Computed values

(100) KPbF$_2$Br surface [Cmcm], film thickness 5.9 Å | HISS | calculated E$_{gap}$: 5.4 eV